Calculated properties

Q: What does HSE06 with spin–orbit coupling give for MoSeS (molybdenum sulfide selenide) in P$\bar{6}$m2?
A: The intrinsic carrier concentration n$_i$ at T = 600 K is 1.1e+16 cm^-3 and the intrinsic carrier concentration n$_i$ at T = 900 K is 4.3e+17 cm^-3.

Task: estimate the HSE06 with spin–orbit coupling result for In2SeS in R3m.
Answer: intrinsic carrier concentration n$_i$ at T = 300 K 1.4e+15 cm^-3, intrinsic carrier concentration n$_i$ at T = 600 K 5e+17 cm^-3 and intrinsic carrier concentration n$_i$ at T = 900 K 5e+18 cm^-3

Task: estimate the r²SCAN with spin–orbit coupling result for In4Se3S in P63mc (remark: The undoped crystal's own electrons and holes change the coefficient by 10 μV/K or more up to 10¹⁸ per cm³ at 900 K, and the second set's often at heavier doping and lower temperature too. Those values hang on the gap, and on giving electrons and holes the same relaxation time. r2SCAN usually makes a gap too narrow. HSE06 gives these bands a gap of 1.25 eV).
Answer: intrinsic carrier concentration n$_i$ at T = 600 K 2e+15 cm^-3 and intrinsic carrier concentration n$_i$ at T = 900 K 7.6e+16 cm^-3

Task: estimate the r²SCAN with spin–orbit coupling result for lithium copper oxide (LiCuO) in I4/mmm (remark: The undoped crystal's own electrons and holes change the coefficient by 10 μV/K or more up to 10¹⁸ per cm³ at 900 K, and the second set's often at heavier doping and lower temperature too. Those values hang on the gap, and on giving electrons and holes the same relaxation time. r2SCAN usually makes a gap too narrow. HSE06 gives these bands a gap of 2.29 eV).
Answer: intrinsic carrier concentration n$_i$ at T = 900 K 2.7e+16 cm^-3

Task: estimate the HSE06 with spin–orbit coupling result for strontium silver copper oxide (Sr$_2$AgCuO$_4$) in P4/mmm.
Answer: intrinsic carrier concentration n$_i$ at T = 300 K 7.9e+20 cm^-3, intrinsic carrier concentration n$_i$ at T = 600 K 8.2e+20 cm^-3 and intrinsic carrier concentration n$_i$ at T = 900 K 8.5e+20 cm^-3

Task: estimate the HSE06 with spin–orbit coupling result for fluorite-type uranium dinitride.
Answer: intrinsic carrier concentration n$_i$ at T = 900 K 2.5e+17 cm^-3

Task: estimate the HSE06 with spin–orbit coupling result for barium copper scandium telluride (BaCuScTe$_3$) in Cmcm.
Answer: intrinsic carrier concentration n$_i$ at T = 300 K 6.7e+13 cm^-3, intrinsic carrier concentration n$_i$ at T = 600 K 6.8e+16 cm^-3 and intrinsic carrier concentration n$_i$ at T = 900 K 9.6e+17 cm^-3

Task: estimate the r²SCAN with spin–orbit coupling result for barium bismuth oxide (BaBi$_2$O$_5$) in Cmcm (remark: The undoped crystal's own electrons and holes change the coefficient by 10 μV/K or more up to 10²⁰ per cm³ at 300 K, up to 10²¹ at 600 K and up to 10²¹ at 900 K, and the second set's often at heavier doping and lower temperature too. Those values, of which some even have their sign reversed, hang on the overlap, and on giving electrons and holes the same relaxation time. r2SCAN can close a real gap. HSE06 gives these bands no gap).
Answer: intrinsic carrier concentration n$_i$ at T = 300 K 3.4e+19 cm^-3, intrinsic carrier concentration n$_i$ at T = 600 K 1.1e+20 cm^-3 and intrinsic carrier concentration n$_i$ at T = 900 K 2.4e+20 cm^-3

Q: What does r²SCAN with spin–orbit coupling give for calcium yttrium copper selenide (CaYCuSe$_3$) in Cmcm?
A: The intrinsic carrier concentration n$_i$ at T = 600 K is 3.5e+14 cm^-3 and the intrinsic carrier concentration n$_i$ at T = 900 K is 4.4e+16 cm^-3.

Task: estimate the r²SCAN with spin–orbit coupling result for Cu$_2$CdSnSeS$_3$ in Cm (remark: The undoped crystal's own electrons and holes change the coefficient by 10 μV/K or more up to 10¹⁸ per cm³ at 300 K, up to 10¹⁹ at 600 K and up to 10²⁰ at 900 K, and the second set's often at heavier doping and lower temperature too. Those values, of which some even have their sign reversed, hang on the gap, and on giving electrons and holes the same relaxation time. r2SCAN usually makes a gap too narrow. HSE06 gives these bands a gap of 0.97 eV).
Answer: intrinsic carrier concentration n$_i$ at T = 300 K 7.4e+16 cm^-3, intrinsic carrier concentration n$_i$ at T = 600 K 2.1e+18 cm^-3 and intrinsic carrier concentration n$_i$ at T = 900 K 9e+18 cm^-3

Task: estimate the r²SCAN with spin–orbit coupling result for Ge4SeS3 in Pm (remark: The undoped crystal's own electrons and holes change the coefficient by 10 μV/K or more up to 10¹⁹ per cm³ at 900 K, and the second set's often at heavier doping and lower temperature too. Those values hang on the gap, and on giving electrons and holes the same relaxation time. r2SCAN usually makes a gap too narrow. HSE06 gives these bands a gap of 1.05 eV).
Answer: intrinsic carrier concentration n$_i$ at T = 600 K 3.3e+16 cm^-3 and intrinsic carrier concentration n$_i$ at T = 900 K 9.1e+17 cm^-3

Q: What does r²SCAN with spin–orbit coupling give for half-Heusler ThPtSn (remark: The undoped crystal's own electrons and holes change the coefficient by 10 μV/K or more up to 10¹⁸ per cm³ at 600 K and up to 10¹⁹ at 900 K, and the second set's often at heavier doping and lower temperature too. Those values hang on the gap, and on giving electrons and holes the same relaxation time. HSE06 gives these bands a gap of 0.95 eV)?
A: The intrinsic carrier concentration n$_i$ at T = 600 K is 1.6e+17 cm^-3 and the intrinsic carrier concentration n$_i$ at T = 900 K is 3.7e+18 cm^-3.